{"compound": "IrO2", "space_group": "P4_2/mnm", "system": "He bound to the Ir vacancy, He next to 6 O", "method": "DFT (r2SCAN)", "remark": "not checked against measurements", "binding energy E_b between the vacancy and the He interstitial (zero-point vibrations omitted, positive if binding is favourable) [eV]": 1.04, "binding energy E_b between the vacancy and the He interstitial (zero-point vibrations included, positive if binding is favourable) [eV]": 1.05}
{"compound": "MoN", "space_group": "Pnma", "system": "He bound to the Mo vacancy, He next to 6 N and 4 Mo", "method": "RPBE on rescaled r²SCAN geometries", "remark": "not checked against measurements", "binding energy E_b between the vacancy and the He interstitial (zero-point vibrations omitted, positive if binding is favourable) [eV]": 3.27, "energy released when the vacancy captures an interstitial He atom (positive if exothermic, with r²SCAN zero-point correction) [eV]": 3.32}
{"compound": "AlTi", "space_group": "P4/mmm", "system": "He bound to the Al vacancy, He next to 5 Ti and 7 Al, one Ti atom moved from its own site to a site of Al", "method": "PBEsol on rescaled r²SCAN geometries", "remark": "not checked against measurements; run without spin, though r2SCAN would give the crystal moments", "binding energy E_b between the vacancy and the He interstitial (zero-point vibrations omitted, positive if binding is favourable) [eV]": 2.09, "energy released when the vacancy captures an interstitial He atom (positive if exothermic, with r²SCAN zero-point correction) [eV]": 2.14}
{"compound": "Pt", "space_group": "Fm-3m", "system": "He bound to a monovacancy, He next to 12 Pt", "method": "RPBE on rescaled r²SCAN geometries", "remark": "not checked against measurements; run without spin, though r2SCAN would give the crystal moments", "binding energy E_b between the vacancy and the He interstitial (zero-point vibrations omitted, positive if binding is favourable) [eV]": 3.62, "energy released when the vacancy captures an interstitial He atom (positive if exothermic, with r²SCAN zero-point correction) [eV]": 3.64}